First-principles data

gas-phase CH2OH⁺ formation via e⁻ + CF3CH2OH → CF3 + CH2OH⁺ + 2e⁻, parent molecule: 2,2,2-trifluoroethanol; PBE0-D3(BJ)//ωB97X-D3(BJ); thermochemical onset at 0 K 11.53 eV
gas-phase DEA channel MoCl5(AsH3) + e⁻ → MoCl5⁻ + AsH3; ωB97M-V//ωB97X-D3(BJ) (remark: not checked against measurements; far from the other functionals); thermochemical onset at 0 K -3.98 eV
gas-phase dissociative electron attachment e⁻ + SiH2(NEt2)2 → SiH2(NEt2)⁻ + NEt2; B2GP-PLYP-D3(BJ)//ωB97X-D3(BJ) (remark: not checked against measurements); thermochemical onset at 0 K 2.96 eV
gas-phase dissociative ionization e⁻ + ZnCl(dmae) → ZnCl⁺ + dmae + 2 e⁻, dmae: 2-dimethylaminoethoxo; ωB97M-V//ωB97X-D3(BJ) (remark: not checked against measurements); thermochemical onset at 0 K 13.11 eV
gas-phase ion-pair formation e⁻ + GaH2(OSiMe3) → GaH2⁺ + OSiMe3⁻ + e⁻; r2SCAN-D4//ωB97X-D3(BJ) (remark: not checked against measurements); thermochemical onset at 0 K 8.94 eV
gas-phase dissociative electron attachment e⁻ + SiF3(dmae) → SiF2(dmae) + F⁻, dmae: 2-dimethylaminoethoxo; r2SCAN-D4//ωB97X-D3(BJ) (remark: not checked against measurements); thermochemical onset at 0 K 3.37 eV
gas-phase ion-pair dissociation e⁻ + SnF2 → SnF⁺ + F⁻ + e⁻; PBE0-D3(BJ)//ωB97X-D3(BJ) (remark: not checked against measurements); thermochemical onset at 0 K 9.16 eV
gas-phase dissociative ionization e⁻ + Mn(MeCp)(CO) → Mn(MeCp)⁺ + CO + 2 e⁻; B2GP-PLYP-D3(BJ)//ωB97X-D3(BJ) (remark: not checked against measurements; spin-contaminated); thermochemical onset at 0 K 6.97 eV
reaction SbCl3(NH3)(g) + e⁻ → SbCl2(NH3)⁺(g) + Cl(g) + 2e⁻; r2SCAN-D4//ωB97X-D3(BJ) (remark: not checked against measurements); thermochemical onset at 0 K 10.00 eV
the gas-phase dissociative electron attachment e⁻ + Ta(NtBu)(OH)3 → Ta(NtBu)(OH)2⁻ + OH; ωB97M-V//ωB97X-D3(BJ) (remark: not checked against measurements); thermochemical onset at 0 K 4.51 eV
FeF(g) + e⁻ → Fe⁻(g) + F(g); ωB97M-V//ωB97X-D3(BJ) (remark: not checked against measurements; unsure, as CCSD(T) disagrees; a ground state's spin is unsure); thermochemical onset at 0 K 4.38 eV
the gas-phase dissociative electron attachment e⁻ + Rh(CO)(N2) → Rh(CO)⁻ + N2; CCSD(T)//ωB97X-D3(BJ) (remark: not checked against measurements; some of this molecule's thresholds have a large triples correction); thermochemical onset at 0 K -0.63 eV
dissociative electron attachment to gas-phase La(OH) giving La⁻ + OH; CCSD(T)//ωB97X-D3(BJ) (remark: not checked against measurements; an atom's spin-orbit lowering may be too small); thermochemical onset at 0 K 5.04 eV
gas-phase dissociative electron attachment e⁻ + Ru(EtCp)Et(CO)2 → Ru(EtCp)(CO)2⁻ + C2H5; r2SCAN-D4//ωB97X-D3(BJ) (remark: not checked against measurements); thermochemical onset at 0 K 0.20 eV
gas-phase DEA channel InCl2(OH2) + e⁻ → InCl2⁻ + H2O; CCSD(T)//ωB97X-D3(BJ) (remark: not checked against measurements); thermochemical onset at 0 K -2.75 eV
gas-phase DEA reaction PH2Cl + e⁻ → PH2⁻ + Cl; ωB97M-V//ωB97X-D3(BJ) (remark: not checked against measurements); thermochemical onset at 0 K 2.15 eV